Simulation summary

crystal	symmetry	system	theory	remark	result
FeCrO3 (012) surface	Pna21, orthorhombic	-	r²SCAN+U	may be polar	surface energy 1.5 J/m2
defect chalcopyrite ZnAl2Te4	-	gap: HSE06, wavelength: 193, thickness: 500	an independent-particle absorption spectrum (r²SCAN, shifted to HSE06's gap)	-	theoretical height of the onset of absorption above the band gap 0.06 eV; refractive index at 193 nm 1.77; birefringence at 193 nm 0.049
Sr3TiGeO7	I4mm, tetragonal	-	r²SCAN	-	electronic permittivity by r2SCAN 4.39
Ga3SiAsTeSe2	P3m1	-	vdW-DF3-opt2	-	volume 25 Å³/atom
Eu2Cu3Ag6In8	R-3m, rhombohedral	-	PBEsol, Reuss's bound at 300 K	-	Reuss bulk modulus at 300 K by PBEsol 74.5 GPa
TlTiVO5	Pna21, orthorhombic	-	r²SCAN+U	-	volume 15 Å³/atom
CsKSb	P63/mmc, hexagonal	-	r²SCAN	-	electronic permittivity by r2SCAN 7.03
Ba2Sn	Fm-3m, cubic	-	r²SCAN+rVV10	-	shear modulus 11 GPa; Young's modulus 27 GPa
Tl4HfTiO6	Amm2, orthorhombic	-	HSE	-	formation energy -2.0 eV/atom
MgSnN2	P-4m2, tetragonal	wavelength: 470, thickness: 500, diameter: 20, bias: 1.2, gap: HSE06, bands: semilocal, hole mobility: 51	HSE06, with r²SCAN's spin-orbit correction	with an input set by hand	theoretical band gap in the photodiode 2.03 eV
Ag3Cd3In	I4mm	(110) surface	r²SCAN	-	surface energy 0.6 J/m2
Cd4Te3S	R3m, rhombohedral	-	r²SCAN	-	density 5.51 g/cm³; energy above competing phases 38 meV/atom; cohesive energy 2.34 eV/atom
Na6Cu3MnTi2O12	C2/m, monoclinic	-	r²SCAN+U	-	volume 10 Å³/atom
AlGeSe	R-3m	(0001) surface	r²SCAN+rVV10	-	surface energy 0.1 J/m2
MgSi4N6	P21/m, monoclinic	-	r²SCAN	-	shear modulus 60.2 GPa; Young's modulus 148 GPa
Ba3SnS	Cmcm, orthorhombic	-	r²SCAN+rVV10	-	volume 40 Å³/atom
CaBi2O4	C2/m, monoclinic	-	r²SCAN	-	bulk modulus 26 GPa
CsHgGaTe3	C2/c	temperature: 300	r²SCAN+rVV10	-	lattice thermal conductivity in its best direction at 300 K by the Boltzmann equation in r2SCAN 0.36 W/(m K); mean lattice thermal conductivity with one isotope of each element at 300 K by the Boltzmann equation in r2SCAN 0.30 W/(m K); share of the heat-carrying phonons' scattering that is by four-phonon collisions at 300 K by the Boltzmann equation in r2SCAN 24.2 %; free path beyond which half of the heat is carried at 300 K by the Boltzmann equation in r2SCAN 5.5 nm; lattice thermal conductivity along a at 300 K by the Boltzmann equation in r2SCAN 0.36 W/(m K); lattice thermal conductivity along b at 300 K by the Boltzmann equation in r2SCAN 0.36 W/(m K)
BAs	P42/mnm	carriers: holes	PBEsol, with the gap widened to HSE06's	-	electronic permittivity with the gap widened to HSE06's 8.5; static permittivity with the gap widened to HSE06's 8.6
CoAsTe (100) surface	P21/c, monoclinic	no spin	r²SCAN+rVV10	-	surface energy 0.8 J/m2
Sb2Se	P-3m1, trigonal	-	r²SCAN+rVV10	-	shear modulus 22 GPa; Young's modulus 55 GPa
ZnBe3Se4 (210) surface	P-43m, cubic	-	r²SCAN+rVV10	-	surface energy 0.8 J/m2
Be2Mn2Al3Rh5Se16	P2	(100) surface	r²SCAN	may be polar	surface energy 0.8 J/m2
Ti2GeO6	Pnnm	-	r²SCAN	-	static dielectric constant 71
Nb3O	R-3c, rhombohedral	-	r²SCAN	-	net magnetic moment 0.0 μB/atom
YBO3 (10-14) surface	R-3c, rhombohedral	-	r²SCAN	-	ionization energy 6.2 eV
MoTc2C2	P63/mmc, hexagonal	-	r²SCAN	-	volume 11 Å³/atom
Ba2SrPd2	R-3, rhombohedral	-	r²SCAN	-	formation energy -0.5 eV/atom
Mn2TiO6	C2/m, monoclinic	-	r²SCAN+U	-	theoretical band gap 1.8 eV
La3Cu3Bi4	I-43d, cubic	temperature: 300	r²SCAN	-	lattice thermal conductivity along c at 300 K by the Boltzmann equation in r2SCAN 2.19 W/(m K)
K2US4	I4/mmm, tetragonal	-	r²SCAN	-	volume 30 Å³/atom
LiCuAs3P	P21, monoclinic	-	r²SCAN+rVV10	-	volume 19 Å³/atom